{"compound": "(11-20)-oriented Ca4N2ClI surface", "space_group": "R-3m", "system": "9.2 Å film", "method": "SOGGA", "electron affinity [eV]": 2.16}
{"compound": "(11-20)-oriented K3Cl2I surface", "space_group": "P-3m1", "system": "9.2 Å film", "method": "N12-SX", "electron affinity [eV]": 1.35}